Relaxed structures from a DFT study of randomly placed Sn atoms on Ru sites in Ru (P63/mmc); 12.0 per 100 lattice sites

They can include metastable forms, forms that only their symmetry keeps from distorting, and reference structures, such as a clean host or a free molecule. Many lattices were held, and may come from another functional. Learned potentials proposed many of the starting structures, and made any amorphous part.

A periodic cell (169 Ru and 23 Sn atoms), relaxed in PBEsol with the lattice free:
192
Lattice="5.452 -9.4522 -8.715 10.8949 0.0178 8.6895 -5.4693 -9.4467 8.6979" pbc="T T T"
Sn 6.719 -8.718 -5.596
Ru 5.363 -11.104 -5.471
Ru 4.001 -8.691 -5.435
Ru 6.786 -10.343 -3.376
Ru 2.739 -12.601 -3.287
Ru 5.424 -12.623 -3.338
Ru 9.456 -10.296 -3.347
Ru 4.1 -10.242 -3.277
Sn 8.211 -7.936 -3.323
Ru 2.72 -7.837 -3.273
Ru 5.377 -7.841 -3.285
Ru 4.102 -5.515 -3.233
Ru 6.735 -13.417 -1.23
Ru 5.391 -11.152 -1.216
Ru 2.74 -11.087 -1.193
Ru 8.056 -11.068 -1.198
Ru 3.948 -8.654 -1.172
Ru 2.719 -15.751 -1.13
Ru 1.408 -13.472 -1.144
Ru 4.061 -13.396 -1.149
Sn 10.734 -11.067 -1.067
Ru 1.366 -8.544 -1.105
Ru 2.752 -6.324 -1.125
Ru 5.411 -6.239 -1.098
Sn 1.358 -3.934 -1.115
Ru 4.133 -3.942 -1.135
Sn 6.691 -8.707 -1.039
Ru 9.478 -8.597 -1.042
Ru 8.188 -6.25 -0.979
Sn 12.27 -8.539 -0.94
Ru 2.738 -17.318 0.946
Ru -0.06 -17.315 0.984
Ru 1.378 -15.059 1.034
Ru 6.709 -14.975 1.016
Ru 2.731 -12.7 1.003
Ru 5.376 -12.681 1.045
Sn 4.046 -10.319 0.986
Ru 2.639 -7.805 1.027
Ru 4.04 -5.49 0.992
Ru 6.807 -5.488 0.999
Ru 5.415 -3.137 0.978
Ru 1.366 -0.856 0.957
Ru 4.068 -14.977 1.061
Sn 11.04 -12.814 1.113
Sn 8.074 -12.585 1.053
Ru 1.311 -10.181 1.117
Ru 12.292 -10.248 1.142
Ru 14.984 -10.208 1.056
Ru 9.435 -10.088 1.132
Ru -0.009 -7.884 1.081
Ru 5.416 -7.806 1.092
Ru 1.359 -5.533 1.126
Ru 9.556 -5.47 1.113
Ru -0.039 -3.136 1.134
Ru 2.731 -3.133 1.109
Sn 0.02 -12.654 1.187
Ru 6.788 -10.205 1.161
Ru 8.179 -7.832 1.188
Ru 10.821 -7.843 1.211
Ru 13.67 -7.826 1.181
Ru 4.136 -18.14 3.128
Ru 2.696 -15.731 3.143
Ru 3.998 -13.342 3.13
Ru 5.33 -1.547 3.121
Ru 5.476 -15.803 3.164
Ru 8.129 -15.613 3.151
Ru 6.813 -13.412 3.249
Ru 9.516 -13.344 3.234
Ru 2.599 -11.121 3.238
Ru 5.451 -11.005 3.243
Ru 13.708 -11.033 3.232
Sn 3.957 -8.624 3.247
Ru 1.352 -3.934 3.203
Ru 3.967 -3.901 3.221
Ru 9.63 -3.911 3.236
Sn 6.902 -3.775 3.237
Ru 2.734 -1.638 3.203
Ru -0.029 -15.674 3.255
Ru 12.364 -13.457 3.328
Ru -1.393 -13.428 3.344
Ru -0.04 -10.98 3.337
Ru 8.046 -10.974 3.342
Sn 10.859 -10.911 3.33
Ru 1.249 -8.668 3.266
Ru 6.85 -8.668 3.267
Ru -1.363 -8.65 3.281
Ru 9.476 -8.533 3.31
Ru 12.288 -8.539 3.269
Ru -0.019 -6.319 3.257
Ru 8.262 -6.271 3.275
Ru 10.879 -6.261 3.255
Ru 13.666 -6.288 3.268
Ru 2.577 -6.241 3.257
Sn 5.471 -6.237 3.28
Ru -1.369 -3.937 3.28
Ru 1.405 -13.445 3.361
Sn 8.223 -17.291 5.239
Ru 12.276 -5.521 5.335
Ru 10.9 -3.095 5.337
Sn 6.801 -0.941 5.265
Ru 12.343 -14.98 5.423
Sn 4.102 -14.941 5.393
Sn 9.607 -14.835 5.428
Ru -2.714 -12.575 5.368
Ru 0.012 -12.609 5.413
Ru 10.993 -12.598 5.42
Ru 8.263 -12.476 5.44
Ru -1.377 -10.231 5.427
Ru 9.425 -10.108 5.433
Ru 12.364 -10.15 5.381
Ru -2.737 -7.891 5.419
Ru -0.033 -7.882 5.409
Ru 10.903 -7.844 5.438
Ru -1.386 -5.531 5.431
Ru 1.297 -5.536 5.399
Ru 3.966 -5.489 5.364
Ru 9.581 -5.464 5.431
Ru 5.359 -3.253 5.409
Ru 2.692 -3.156 5.406
Ru 5.537 -17.4 5.458
Ru 6.854 -14.954 5.469
Ru 1.284 -14.946 5.461
Ru 2.652 -12.624 5.49
Sn 5.613 -12.562 5.471
Ru 1.264 -10.233 5.462
Sn 4.003 -10.227 5.519
Ru 6.869 -10.149 5.476
Ru 5.498 -7.873 5.486
Ru 2.631 -7.824 5.498
Ru 8.158 -7.82 5.457
Ru 6.928 -5.496 5.471
Ru 8.293 -3.193 5.502
Ru -2.72 -10.971 7.541
Sn 10.883 -10.91 7.5
Ru 1.302 -8.679 7.546
Ru 2.582 -6.274 7.528
Ru 3.949 -3.965 7.521
Ru 6.898 -3.898 7.538
Ru 9.56 -18.1 7.579
Ru 10.887 -15.738 7.633
Ru 1.331 -13.361 7.625
Ru -0.057 -11.025 7.588
Ru -4.116 -8.668 7.625
Ru -1.39 -8.684 7.577
Ru 6.871 -8.679 7.641
Ru 4.053 -8.648 7.64
Ru 9.513 -8.544 7.636
Ru -0.038 -6.326 7.587
Sn 5.437 -6.261 7.576
Ru 8.262 -6.289 7.624
Ru 10.849 -6.325 7.606
Ru 9.494 -3.916 7.642
Ru 8.224 -1.568 7.618
Ru 10.861 -1.507 7.593
Ru 5.437 -15.636 7.687
Ru 8.179 -15.641 7.746
Ru 4.079 -13.358 7.722
Ru 6.867 -13.383 7.737
Ru 9.502 -13.345 7.679
Ru 2.685 -11.02 7.67
Ru 8.093 -10.996 7.674
Ru 5.503 -10.974 7.752
Ru 2.736 -12.566 9.712
Ru 1.3 -10.304 9.744
Ru 4.109 -10.268 9.742
Ru -1.422 -10.236 9.715
Ru -0.083 -7.865 9.693
Ru 9.521 -14.997 9.813
Ru 6.818 -14.945 9.842
Ru 5.476 -12.582 9.797
Ru 8.133 -12.556 9.847
Ru 6.834 -10.213 9.842
Ru 9.488 -10.171 9.85
Sn 2.712 -7.884 9.79
Ru 5.564 -7.876 9.842
Ru 8.186 -7.87 9.804
Ru 4.087 -5.563 9.793
Ru 6.924 -5.615 9.844
Ru 9.549 -5.481 9.795
Ru 8.27 -3.12 9.782
Ru 2.826 -10.921 11.823
Ru 1.235 -8.678 11.824
Ru 5.448 -11.003 11.93
Ru 4.213 -8.718 11.904
Ru 5.474 -6.305 11.885
Ru 6.81 -13.349 11.971
Ru 8.175 -11 11.951
Ru 6.839 -8.648 11.97
Ru 8.183 -6.296 11.969
Ru 4.168 -10.264 14.108
Ru 6.792 -10.218 14.121
Ru 5.561 -7.892 14.128

A periodic cell (169 Ru and 23 Sn atoms), relaxed in PBEsol with the lattice free:
192
Lattice="-8.1698 9.4364 -4.3223 -2.7394 4.7384 13.0425 10.9182 9.4576 -0.0012" pbc="T T T"
Ru -4.061 13.45 -3.283
Ru -1.268 13.403 -3.321
Ru 2.735 15.712 -3.289
Ru 0.041 15.781 -3.34
Ru 1.421 18.028 -3.293
Ru -6.833 8.607 -3.216
Sn -2.682 11.021 -3.237
Ru -5.449 11.061 -3.231
Ru -6.834 10.244 -1.253
Ru -4.034 5.479 -1.208
Ru -5.385 7.842 -1.245
Ru -2.756 7.863 -1.176
Ru -4.086 10.123 -1.17
Ru -5.388 12.675 -1.188
Ru 4.057 14.93 -1.172
Sn -1.343 15.075 -1.151
Ru 2.662 17.234 -1.188
Ru -1.332 5.541 -1.055
Ru 0.066 7.853 -1.143
Ru 2.737 7.867 -1.068
Ru -1.247 10.21 -1.129
Ru 3.996 10.18 -1.084
Ru 6.902 10.189 -1.094
Ru 1.362 10.256 -1.072
Ru 0.063 12.536 -1.138
Ru 2.753 12.585 -1.083
Ru 8.13 12.584 -1.085
Ru -2.721 12.68 -1.128
Ru 5.489 12.685 -1.062
Ru 1.425 14.921 -1.122
Ru 0.047 17.409 -1.099
Ru 1.516 19.604 -1.024
Sn -6.913 8.601 0.898
Sn -5.477 11.103 0.921
Ru -1.295 3.946 0.962
Ru 0.091 6.202 0.978
Ru -2.742 6.256 0.985
Ru 5.458 6.369 0.966
Sn -2.686 11.01 1.031
Sn 5.487 15.599 1.044
Ru 0.072 1.631 1.072
Ru 1.379 3.951 1.051
Ru 2.744 6.325 1.057
Sn -1.272 8.528 1.127
Ru -4.137 8.598 1.063
Ru 4.063 8.576 1.091
Ru 6.832 8.579 1.073
Ru 1.476 8.683 1.08
Ru -8.136 11.039 1.14
Ru 0.103 10.982 1.099
Ru 2.63 11.037 1.132
Sn 5.356 10.993 1.067
Ru 4.009 13.348 1.105
Ru -6.802 13.382 1.078
Ru 1.441 13.364 1.08
Ru 6.887 13.369 1.111
Ru -4.033 13.509 1.066
Ru 2.626 15.637 1.055
Ru -1.365 18.029 1.122
Ru 1.311 18.043 1.117
Sn 8.311 10.985 1.166
Sn -1.265 13.469 1.199
Ru -2.76 15.847 1.16
Ru 0.057 15.806 1.167
Ru 1.471 5.495 3.145
Sn -1.427 5.493 3.175
Ru 4.033 5.543 3.229
Ru -5.561 7.836 3.239
Ru -2.864 7.907 3.245
Ru 5.432 7.972 3.238
Ru 0.059 3.096 3.271
Ru 0.119 7.832 3.277
Ru 2.754 7.876 3.279
Ru 1.32 10.206 3.284
Ru 6.745 10.192 3.313
Ru -4.087 10.256 3.257
Ru -1.374 10.344 3.313
Ru 2.714 12.586 3.316
Ru 5.474 12.616 3.336
Ru 8.126 12.628 3.288
Ru -8.239 12.661 3.287
Ru 4.084 14.843 3.337
Ru 1.294 14.865 3.287
Ru -4.021 15.091 3.304
Ru -0.088 17.331 3.345
Ru -2.714 17.369 3.324
Ru -4.173 5.479 3.35
Ru 4.064 10.196 3.351
Sn -6.86 10.265 3.435
Ru -2.657 12.65 3.398
Ru 0.032 12.558 3.37
Sn -5.369 12.805 3.376
Ru -1.363 15.035 3.412
Sn 2.583 17.157 3.386
Ru 1.313 19.706 3.366
Sn -1.32 8.755 5.4
Ru 2.716 10.996 5.38
Sn 8.183 11.032 5.433
Ru -9.529 13.376 5.406
Ru 1.339 13.385 5.412
Ru 4.103 13.385 5.396
Ru 5.39 15.667 5.426
Ru -0.008 20.473 5.447
Ru -1.323 3.944 5.475
Ru -2.804 6.244 5.493
Sn 0.135 6.252 5.518
Ru 2.841 6.324 5.457
Sn -4.273 8.67 5.487
Ru 1.463 8.722 5.465
Ru 4.12 8.682 5.459
Ru 5.385 11.042 5.457
Ru 0.044 11.101 5.49
Ru -2.758 11.164 5.47
Ru -1.357 13.407 5.464
Ru 6.77 13.444 5.484
Ru -5.402 15.724 5.508
Ru -2.719 15.8 5.494
Ru 0.003 15.776 5.479
Ru -3.998 18.144 5.486
Ru -1.376 18.099 5.507
Ru -8.24 11.044 5.585
Ru -5.489 11.133 5.578
Ru -6.869 13.403 5.578
Ru -4.016 13.449 5.591
Ru 2.714 15.676 5.59
Ru 1.297 18.15 5.577
Ru 3.957 18.107 5.572
Ru -2.697 7.846 7.618
Ru 2.78 7.899 7.56
Ru -6.83 10.244 7.624
Ru 4.127 10.221 7.642
Ru -4.074 10.345 7.646
Ru 1.323 10.257 7.566
Ru -5.454 12.647 7.637
Ru -2.687 12.63 7.648
Ru -0.057 12.615 7.617
Sn 2.728 12.614 7.623
Ru 5.521 12.596 7.622
Ru -6.784 14.977 7.599
Ru -4.046 14.991 7.6
Ru -1.356 14.982 7.628
Ru 1.281 15.002 7.596
Ru 4.136 14.975 7.603
Ru 6.788 14.982 7.625
Ru -2.703 17.337 7.642
Ru -0.033 17.31 7.639
Ru 2.69 17.317 7.605
Ru -5.405 17.353 7.631
Ru -1.344 19.681 7.611
Ru -0.029 21.974 7.621
Ru -1.385 5.5 7.688
Ru 1.413 5.613 7.722
Ru -5.572 7.801 7.665
Ru 0.013 7.926 7.657
Ru 6.791 10.236 7.702
Ru -1.386 10.281 7.651
Ru -8.177 12.548 7.652
Ru 8.182 12.628 7.693
Ru 1.342 19.709 7.653
Ru -2.767 6.248 9.723
Ru -0.008 6.296 9.726
Ru -6.826 13.339 9.721
Sn -4.103 8.676 9.763
Ru -1.353 8.721 9.772
Sn 1.398 8.7 9.786
Ru -8.183 10.987 9.767
Ru -5.494 11.08 9.75
Ru -2.669 11.109 9.784
Ru -0.043 11.107 9.777
Ru 5.435 11.051 9.785
Ru -4.054 13.317 9.805
Ru -1.348 13.398 9.785
Ru 6.82 13.405 9.771
Sn 2.706 15.735 9.844
Ru 5.485 15.696 9.809
Ru -2.637 15.768 9.785
Ru -0.077 15.775 9.803
Ru -1.352 18.091 9.793
Ru 1.314 18.155 9.76
Ru 4.057 18.153 9.769
Ru 2.782 11.069 9.865
Ru 1.307 13.327 9.864
Ru 4.159 13.322 9.873
Sn -1.357 5.512 11.933
Ru -1.345 10.245 11.908
Ru 2.729 12.644 11.937
Ru 5.48 12.615 11.941
Ru 6.818 14.943 11.899
Ru -2.692 7.942 11.956
Ru 0.011 7.972 11.998
Ru 1.333 10.292 12.006
Ru 4.109 10.262 11.964

A periodic cell (169 Ru and 23 Sn atoms), relaxed in PBEsol with the lattice free:
192
Lattice="1.3565 -2.3763 13.0598 -12.2358 -7.0832 0.0115 6.8038 -11.8089 -4.3421" pbc="T T T"
Ru -5.346 -17.325 -3.384
Ru 4.073 -10.179 -3.391
Ru -4.031 -14.925 -3.345
Ru 5.5 -12.634 -3.277
Ru -2.704 -17.345 -3.24
Ru -1.37 -15.066 -3.235
Ru 1.379 -15.075 -3.235
Sn 0.054 -12.711 -3.237
Ru 2.784 -12.587 -3.224
Ru -5.496 -11.001 -1.152
Sn 5.522 -11.012 -1.198
Ru -3.982 -18.142 -1.088
Ru -2.624 -15.777 -1.068
Ru -0.005 -15.772 -1.083
Sn -5.331 -15.617 -1.086
Ru 4.106 -13.479 -1.139
Ru -6.822 -13.352 -1.06
Ru -4.019 -13.295 -1.132
Sn 2.615 -11.012 -1.063
Ru -4.101 -8.587 -1.144
Ru 4.034 -8.608 -1.082
Ru 1.367 -3.933 -1.07
Ru 1.337 -13.499 -0.991
Ru -1.407 -13.396 -1.025
Ru -2.722 -11.076 -1.03
Ru -8.145 -10.971 -0.999
Ru -0.069 -10.995 -0.988
Ru -6.803 -8.657 -1.045
Ru 1.347 -8.586 -0.967
Ru -2.727 -6.288 -1.047
Ru 2.678 -6.316 -1.007
Ru 0.022 -6.197 -0.969
Ru -1.41 -8.615 -0.945
Ru 1.369 -15.052 1.046
Ru -0.05 -12.581 1.007
Ru -4.142 -5.533 1.011
Ru -1.327 -5.483 1.048
Ru -2.724 -17.323 1.119
Ru -1.35 -14.954 1.091
Sn -5.491 -12.67 1.131
Ru -2.66 -12.663 1.138
Ru -8.227 -12.56 1.086
Ru 2.691 -12.605 1.095
Ru 1.31 -10.256 1.145
Ru -9.489 -10.208 1.088
Ru -6.844 -10.187 1.112
Ru -1.315 -10.219 1.123
Sn -4.054 -10.127 1.096
Ru -8.14 -7.883 1.084
Ru 2.781 -7.868 1.071
Ru -10.854 -7.847 1.089
Ru -5.511 -7.803 1.12
Ru -2.687 -7.813 1.078
Ru -0.042 -7.803 1.06
Ru -6.793 -5.534 1.089
Ru 1.38 -5.51 1.104
Ru -2.753 -3.185 1.14
Ru 0.037 -3.138 1.081
Ru -5.387 -17.295 1.167
Ru -6.831 -15.042 1.178
Ru -4.008 -15.013 1.191
Sn 5.401 -12.591 1.174
Ru 4.069 -10.152 1.178
Ru 1.434 -3.955 3.137
Ru -4.077 -18.163 3.197
Ru -1.338 -18.139 3.181
Ru -0.052 -15.832 3.194
Ru -2.699 -15.736 3.214
Sn 1.316 -13.35 3.193
Ru -8.132 -11.009 3.249
Sn -2.732 -6.226 3.222
Ru 2.747 -6.225 3.241
Ru -4.109 -3.922 3.239
Ru -1.344 -3.875 3.214
Ru 0.095 -1.601 3.151
Ru 2.656 -15.821 3.265
Ru -5.422 -15.729 3.273
Ru -4.051 -13.404 3.321
Ru -1.417 -13.401 3.29
Ru 4.062 -13.343 3.35
Ru -2.715 -11.022 3.312
Ru -0.081 -10.986 3.264
Ru 2.772 -11.007 3.272
Ru -6.791 -8.671 3.276
Ru -1.383 -8.711 3.278
Ru 4.139 -8.667 3.278
Ru -9.51 -8.645 3.28
Ru -4.146 -8.633 3.318
Sn 1.38 -8.621 3.27
Ru -8.16 -6.31 3.271
Ru -5.53 -6.318 3.304
Ru 0.064 -6.226 3.269
Ru -6.834 -13.413 3.362
Ru 6.865 -13.333 3.352
Ru -5.466 -10.972 3.374
Ru 5.476 -11.009 3.353
Sn 0.19 -3.221 5.347
Sn -2.712 -17.36 5.425
Ru 0.021 -17.445 5.436
Ru -5.461 -17.313 5.429
Ru -6.782 -15.014 5.394
Ru -1.39 -14.983 5.366
Ru -5.399 -12.587 5.352
Ru -2.755 -12.591 5.394
Ru 2.748 -12.622 5.433
Ru 5.466 -12.62 5.441
Ru -8.208 -12.546 5.364
Ru -0.033 -12.508 5.413
Ru 1.326 -10.257 5.426
Ru -9.389 -10.217 5.445
Ru 4.132 -10.223 5.351
Ru -8.152 -7.911 5.43
Ru -10.796 -7.842 5.414
Ru 1.423 -5.6 5.445
Ru -6.81 -5.537 5.418
Ru -1.321 -5.535 5.439
Ru -2.843 -3.208 5.377
Ru -4.065 -19.752 5.478
Sn 1.327 -15.045 5.542
Ru 4.058 -14.962 5.471
Ru -4.108 -14.914 5.47
Ru -4.109 -10.294 5.455
Ru -1.337 -10.306 5.453
Ru -6.795 -10.243 5.482
Ru -5.517 -7.872 5.47
Ru 0.038 -7.84 5.465
Ru 2.771 -7.829 5.518
Ru -4.155 -5.487 5.491
Sn -2.721 -7.953 5.561
Sn -6.813 -13.301 7.538
Sn 2.787 -11.011 7.54
Ru 1.338 -8.583 7.543
Ru -0.016 -15.931 7.645
Ru -5.387 -15.81 7.557
Ru -4.118 -13.407 7.646
Sn -1.436 -13.441 7.552
Ru 1.353 -13.387 7.649
Ru 4.088 -13.387 7.639
Ru 6.842 -13.34 7.624
Ru -5.409 -10.958 7.649
Ru -2.749 -10.954 7.62
Ru -0.04 -10.978 7.586
Ru 5.517 -11.03 7.578
Ru -8.182 -10.932 7.647
Ru -9.533 -8.685 7.614
Ru -6.802 -8.689 7.621
Ru 4.082 -8.624 7.591
Ru -5.468 -6.318 7.617
Ru -2.81 -6.32 7.638
Ru 0.061 -6.341 7.562
Sn -1.416 -3.897 7.606
Ru -1.314 -18.183 7.692
Ru -4.09 -18.103 7.672
Ru 2.731 -15.886 7.66
Ru -2.768 -15.777 7.66
Ru -4.147 -8.722 7.718
Ru -1.313 -8.679 7.744
Ru 2.671 -6.294 7.651
Ru 1.46 -3.968 7.673
Ru -5.433 -17.419 9.756
Ru -4.016 -14.969 9.809
Ru -1.407 -15.014 9.821
Ru 2.73 -12.58 9.787
Ru -6.799 -10.256 9.826
Ru -4.111 -10.265 9.829
Ru 4.129 -10.3 9.843
Ru -9.49 -10.242 9.837
Ru -1.442 -10.195 9.832
Ru -8.136 -7.962 9.799
Ru -2.777 -7.981 9.799
Ru -5.472 -7.897 9.832
Ru 0.002 -7.872 9.833
Ru 2.725 -7.774 9.803
Sn -1.375 -5.684 9.82
Ru -4.161 -5.622 9.806
Ru 1.423 -5.507 9.821
Ru 0.069 -3.114 9.801
Sn -6.787 -15.018 9.866
Ru -5.428 -12.564 9.861
Ru -2.796 -12.578 9.869
Ru -8.207 -12.54 9.874
Sn -0.082 -12.543 9.898
Sn 1.372 -10.082 9.905
Ru -9.494 -8.698 11.94
Ru -8.156 -11.003 12.02
Ru -6.81 -8.704 11.98
Ru -4.104 -8.696 11.983
Ru -2.788 -6.391 12.022
Ru -5.465 -6.334 11.973
Ru 1.462 -3.97 11.968
Sn -1.339 -3.9 12.018
Ru 0.061 -6.311 12.072
